DFT results

We ran DFT-PBEsol on a neutral missing zinc atom in Pt2NiZn intermetallic (P4/mmm) (32-atom cell, μ_i = μ_i(pure element)) (remark: doubtful: the cells may be in different spin or electronic states, so their differences needn't come from the stated change) and found that its formation energy is 2.3 eV.
When a neutral missing aluminum atom in lanthanum aluminum silicide La2AlSi2 (P4/mbm) (30-atom cell, μ_i = μ_i(pure element)) is calculated with PET-OMAD-S (machine-learned potential), the formation energy is 1.3 eV.
We ran AM05 on a neutral hydrogen interstitial in rhombohedral F3Sc (R-3c) (32-atom simulation cell, Sc-rich chemical potentials) (remark: doubtful: it includes the strain energy of another functional's geometry) and found that its formation energy is 2.5 eV.
We ran DFT (r2SCAN) on a neutral missing arsenic atom (site 1 of 5) in As5Ga3In4P2 (R3m) (42-atom cell, μ_i = μ_i(pure element)) and found that its formation energy is 2.6 eV.
We ran DFT (r2SCAN) on a neutral xenon interstitial in orthorhombic perovskite BaO3Pb (30-atom cell, μ_i = μ_i(pure element)) and found that its formation energy is 8.2 eV.
When a neutral selenium antisite on the sulfur site (site 2 of 4) in Pb4S3Se (P-1) (32-atom cell, μ_i = μ_i(pure element)) is calculated with DFT (r2SCAN), the formation energy is 0.1 eV.
When a neutral missing tin atom (next to 3 Au and 1 Cu) in Au4CuInSn6 intermetallic (P1) (24-atom cell, μ_i = μ_i(pure element)) is calculated with r²SCAN+SOC (remark: doubtful: it includes the strain energy of another functional's geometry), the formation energy is 0.3 eV.
We ran MACE-MPA-0 (machine-learned potential) on a neutral missing germanium atom (site 1 of 6) in tin germanide SnGe11 (P-4m2) (24-atom simulation cell, Ge-rich chemical potentials) and found that its formation energy is 2.0 eV.